First-principles data

Formula & Symmetry & Functional & Result \\
\hline
Ag$_{2}$GeTeO$_{6}$ & R3 & DFT (r2SCAN) & density ρ 6.60 g/cm3; formation energy ΔE$_{cp}$ relative to the most competing phases -7 meV atom⁻¹; cohesive energy per atom 3.92 eV per atom \\
μ-Nb$_{7}$Ni$_{6}$ & - & DFT-PBEsol & density ρ 9.12 g/cm3; formation energy ΔE$_{cp}$ relative to the most competing phases -12 meV atom⁻¹; DOS(E$_{F}$) 1.05 per eV per atom \\
yttrium tantalum oxide Y$_{7}$Ta$_{3}$O$_{18}$ & P$\bar{1}$ & DFT (r2SCAN) & density ρ 6.76 g/cm3; formation energy ΔE$_{cp}$ relative to the most competing phases 30 meV atom⁻¹; cohesive energy per atom 7.36 eV per atom \\
HoBiTe3 & R3m & r2SCAN+rVV10 & density ρ 7.35 g/cm3; formation energy ΔE$_{cp}$ relative to the most competing phases 24 meV atom⁻¹ \\
CdC4N2H10Cl4F6 & C2/c & r2SCAN+rVV10 & density ρ 2.34 g/cm3; formation energy ΔE$_{cp}$ relative to the most competing phases 91 meV atom⁻¹; cohesive energy per atom 3.81 eV per atom \\
lithium neodymium ruthenium oxide LiNd$_{2}$RuO$_{6}$ & P2$_{1}$/c & DFT (r2SCAN) & density ρ 6.82 g/cm3; formation energy ΔE$_{cp}$ relative to the most competing phases -45 meV atom⁻¹ \\
TaW$_{3}$ intermetallic & Fm$\bar{3}$m & DFT (r2SCAN) & density ρ 18.65 g/cm3; formation energy ΔE$_{cp}$ relative to the most competing phases 6 meV atom⁻¹; cohesive energy per atom 8.06 eV per atom; DOS(E$_{F}$) 0.40 per eV per atom \\
Sr$_{4}$Mg$_{3}$Ga$_{5}$ intermetallic & P6$_{3}$/mmc & r2SCAN+rVV10 & density ρ 4.25 g/cm3; formation energy ΔE$_{cp}$ relative to the most competing phases 108 meV atom⁻¹; cohesive energy per atom 2.70 eV per atom; DOS(E$_{F}$) 0.36 per eV per atom \\
Tb(SeO$_{3}$)F & P2$_{1}$/m & hybrid DFT (HSE06) & density ρ 4.95 g/cm3; formation energy ΔE$_{cp}$ relative to the most competing phases -11 meV atom⁻¹ \\
SrRhSi & P4/nmm & DFT (r2SCAN) & density ρ 4.88 g/cm3; formation energy ΔE$_{cp}$ relative to the most competing phases -28 meV atom⁻¹; cohesive energy per atom 4.81 eV per atom; DOS(E$_{F}$) 0.43 per eV per atom \\
PdZn15Sn16Sb32 & P-4 & HSEsol & density ρ 5.81 g/cm3; formation energy ΔE$_{cp}$ relative to the most competing phases 24 meV atom⁻¹ \\
Zr10In3Sb3 & P-62m & r2SCAN+rVV10 & density ρ 7.50 g/cm3; formation energy ΔE$_{cp}$ relative to the most competing phases 6 meV atom⁻¹; cohesive energy per atom 5.39 eV per atom; DOS(E$_{F}$) 0.47 per eV per atom \\